Computed values

Compound & Method & Carbon-hydrogen distance in the activated complex (bond being broken) [angstrom] & Absolute value of the transition-state imaginary frequency, frozen slab [cm-1] & net Bader charge on the adsorbate in the activated complex [e] & ZPE difference between transition state and initial state [eV] \\
\hline
CH3C(CH)OH* → CH2C(CH)OH* + H* on Ru(0001) & rev-vdW-DF2 & 1.52 & 917 & -0.43 & -0.15 \\
the reaction cyclo[CCHCHCHCHCH]* → cyclo[CCCHCHCHCH]* + H* on Rh(211) & rev-vdW-DF2 & 1.59 & 808 & -0.42 & -0.16 \\
loss of one H atom from adsorbed C2H5 to the surface, forming C2H4* and H*, on Si-terminated NiSi2(111) & rev-vdW-DF2 & 1.99 & 441 & -0.68 & -0.18 \\
(CH3)2NNH2* → CH3N(CH2)NH2* + H* on Mo(110) & rev-vdW-DF2 & 1.43 & 1089 & -0.31 & -0.16 \\
the reaction C2H2* → CHC* + H* on Hf/N-terminated HfN(100) & rev-vdW-DF2 & 1.63 & 869 & -1.27 & -0.16 \\
CH3N(CH3)CH2CHN(CH3)CH3* → CH3N(CH3)CH2CHN(CH2)CH3* + H* on Al/Co-terminated CoAl(110) & rev-vdW-DF2 & 1.49 & 789 & -0.87 & -0.13 \\
C2H2* → CHC* + H* on Cu(111) & rev-vdW-DF2 & 1.59 & 1138 & -0.70 & -0.20 \\
CH3C(CH3)NCH* → CH3C(CH3)NC* + H* on Ni/Si-terminated NiSi(111) & rev-vdW-DF2 & 1.64 & 905 & -1.94 & -0.18 \\